formula & space group & system & method & remark & result \\
\hline
monoclinic zirconia & - & Y-on-Zr substitution paired with a Nb-on-Zr substitution, charge -1, spin 1/2, about C1 symmetry, nucleus: O with 1 Nb at 2.01 Å, 1 Zr at 2.02 Å and 1 Y at 2.19 Å, 2.01 Å from the atom with the most spin & r²SCAN on HSE06 geometries & - & electric quadrupole interaction constant eQV_zz/h of O-17 1.71 MHz; integrated spin magnetization in the atom's Voronoi volume 0.009 electrons \\
α-cristobalite SiO2(101) with 4.9 single silanols per nm² & - & band of the Hf-Cl stretch of Cl bonded to Hf (one mode per cell) at the reacting site after the step Zr-O-H* + HfCl4 → Zr-O-HfCl3* + HCl (earlier: ZrCl4 binds at O-H and loses Cl as HCl, then H2O replaces the grafted group's Cl with OH, releasing HCl (three times)), 1.6 nm² cell & DFT-PBEsol & not checked against measurements; the product may have lower forms; less sure, as it couples to atoms that were held; rough, from few k-points & integrated IR absorption intensity per cell, summed over both in-plane polarisations 53 km/mol \\
interstitial O in amorphous Ga-Zn oxide (Ga:Zn = 2:1) & - & at a site where it rests at charge 0 as a peroxide ion, with O bonded to Ga at 1.95 Å, Zn at 2.03 Å, Ga at 2.03 Å, and O bonded to Ga at 1.99 Å, Zn at 2.22 Å, Fermi level at the conduction band minimum, against ½O2 & HSE06 (relaxed in HSE06) & a learned potential made the glass; not checked against measurements, and a related check on crystals missed; one site in one model; includes a lasting rearrangement of the glass & defect formation energy, q = -2 -2.13 eV \\
rutile germanium dioxide & - & H at an interstitial site paired with an As-on-Ge substitution, charge +1, spin 1/2, about C1 symmetry, nucleus: O with 2 Ge at 1.87 to 1.92 Å and 1 As at 1.95 Å, 1.95 Å from the atom with the most spin & DFT-HSE06 & this charge is never the stable one & p contribution to the site's PAW-sphere spin magnetisation 0.098 electrons \\
palladium silicide (Pd2Si) & P-62m & chlorine trapped by the palladium vacancy, lowest inequivalent Pd site, Cl nearest neighbours: 6 Pd, 5 Si, host Si off its lattice sites & RPBE on rescaled r²SCAN geometries & not checked against measurements & binding energy of interstitial chlorine to the vacancy excluding ZPE (positive for attraction) 1.24 eV; zero-point-corrected vacancy binding energy E_bind of interstitial Cl (ZPE from r2SCAN, positive when binding is favorable) 1.24 eV \\
α-gallium nitride & - & F at an interstitial site paired with a Sn-on-Ga substitution, ground-state configuration in each charge state & DFT-HSE06 & not checked against measurements & ΔE^f (q = +1, EF = Ev, hydrostatic, ΔV/V0 = -1.5%) 324 meV; ΔE^f (q = +1, EF = Ev, hydrostatic, ΔV/V0 = +1.5%) -313 meV; ΔE_form (-2% biaxial strain, (001) plane, q = +1, EF at VBM) 543 meV; ΔE_form (+2% biaxial strain, (001) plane, q = +1, EF at VBM) -376 meV; E_form(ε = -1%) − E_form(ε = 0), uniaxial σ ∥ [100], q = +1, EF = EV, lowest-energy orientation 119 meV; E_form(ε = +1%) − E_form(ε = 0), uniaxial σ ∥ [100], q = +1, EF = EV, lowest-energy orientation -68 meV \\
supported 6-atom Al cluster on hydroxylated m-HfO2(-111) bearing 2.3 terminal and 2.3 bridging OH groups per square nanometre & - & most favorable adsorption geometry found, cluster unreacted with the surface & r²SCAN+rVV10 & this method missed its lab check; rests on an intact structure that is metastable against reacting with the surface & per-atom dissociation energy of the supported cluster into isolated adatoms 0.40 eV; E_detach (one atom to an isolated adatom) 0.66 eV; ΔE per atom relative to bulk metal 0.90 eV; energy released per atom on forming the adsorbed cluster from free gas-phase atoms (positive if exothermic) 2.84 eV; energy to split into supported clusters of 4 and 2 atoms 1.39 eV; energy to split into supported clusters of 3 and 3 atoms 1.49 eV \\
Ir(100) slab, initially bare, with O surface coverage of 20.4 atoms per square nanometre & - & removal of one surface atom as Ir(g), 1.18 nm² surface cell & r²SCAN+rVV10 & not checked against measurements; a rebuilt layer, which a real surface needn't reach; an upper bound; r2SCAN+rVV10's magnetism here may be an artefact; this coverage is unstable against its neighbours, or a lower structure was missed & removal energy at the easiest site found, with any ligands taken from the surface 7.80 eV \\
amorphous In-Ga-Zn oxide (In:Ga:Zn = 1:2:1) & - & Ga atom (bonded to 4 O; 3.07 Å from the defect) at an O vacancy (charge 0; the missing O was bonded to 1 In and 2 Ga; nearest metals Ga at 1.6 Å, Ga at 1.6 Å, In at 2.9 Å, Ga at 3.1 Å and Zn at 3.1 Å) & DFT-r2SCAN & not checked against measurements; a learned potential made the glass; with the core hole its sign may differ & initial-state Ga 1s core-level binding energy shift relative to the Ga average in the defect-free film -0.01 eV; initial-state Ga 1s core-level binding energy shift relative to the same atom in the defect-free structure -0.14 eV \\
bare AlN(10-10) & - & ordered monolayer of the thiol C11H24OS (R-SH → RS* + H*, R = 11-hydroxyundecyl, H* on a surface anion) & r²SCAN+rVV10 on rev-vdW-DF2 geometries & this kind of calculation missed its lab check & molecular areal density of lowest energy per molecule (candidates 2.59, 3.24 and 4.32) 4.32 molecules/nm² \\
hydroxylated α-Al2O3 (0001) with a bridging OH density of 15.3 nm⁻² & - & reaction O-H* + Sn(tBu)(NMe2)3 → O-Sn(tBu)(NMe2)2* + HNMe2 (first ligand exchange), 1.37 nm² supercell & r²SCAN+rVV10 & so low a frequency is only rough & lower bound on the imaginary frequency of the transition state 140 cm^-1 \\
amorphous SiO2 on an amorphous InGaZnO4 substrate (structural model 2) & - & O atom (bonded to 1 Zn at 1.91 Å and 2 In at 2.10 to 2.23 Å; 2.7 Å from the defect's centre; 1.5 Å into the amorphous InGaZnO4 from the interface) at Cu on Ga's site with added H (charge 0; spin moment 1 μB; 3.6 Å into the amorphous InGaZnO4 from the interface) in a stack & r²SCAN ΔSCF on HSE06 geometries & atoms' shifts narrowly missed their lab check; one small model of the interface; the mean of any spin-split line; a lower structure may be missing & O 1s binding energy shift with respect to the same atom without the defect -0.62 eV \\
bare rutile TiO2(110) & - & ordered monolayer of the phosphonic acid C11H23O3P (R-PO(OH)2 → RPO3H* + H*, R = undec-10-enyl, H* on a surface anion), 2.61 molecules per nm², 1 per cell & BEEF-vdW on rev-vdW-DF2 geometries & not checked against measurements; sensitive to the slab's thickness & per-molecule reaction energy ΔEr (from the uncoated surface and gaseous reactant, ΔEr < 0 favorable) -2.60 eV \\
amorphous In-Zn mixed oxide with a molar In-to-Zn ratio of 1:2 & - & Zn atom (bonded to 4 O; 3.04 Å from the defect) at an O vacancy holding two H (charge 0; as two H on metals; the missing O was bonded to 2 In and 2 Zn; nearest metals Zn at 1.9 Å, In at 2.4 Å, Zn at 2.6 Å, In at 2.8 Å and Zn at 3.0 Å) & HSE06 on r²SCAN geometries & such values missed their lab check; a learned potential made the glass & ⁶⁷Zn quadrupolar coupling constant C_Q -19.8 MHz \\
β-Si3N4(0001) with 6.0 NH2 and 6.0 NH per nm² & - & band of the twist of SiH2 bonded to I and N (mixed with the bend of NH bonded to two Si; one mode per cell) at the reacting site after the step N-H* + SiH2I2 → N-SiH2I* + HI, 1.5 nm² cell & DFT-PBEsol & such values missed their lab check in r2SCAN+rVV10; the product may have lower forms & ν̃_harm 792 cm^-1 \\
reaction SiH2Cl2* → SiH2Cl* + Cl* on Si-terminated TaSi2(10-12) precovered with 7.9 CH3 per nm² & - & surface cell area 1.53 nm² & harmonic transition-state theory on optB88-vdW//rev-vdW-DF2 & the same calculation in rev-vdW-DF2 missed its lab check on clean surfaces' barriers; the layer has a lower arrangement that the search missed; the surface itself rearranges; the layer rearranges into a higher form than its reference, and a lower one may exist; the barrier may be far too high, as the top wasn't joined to the reactant; no saddle, as the path falls straight to the products; further bonds break past the saddle & log10(sr) at 300 °C, with sr the reactive sticking coefficient without blocking by the layer -23.0 \\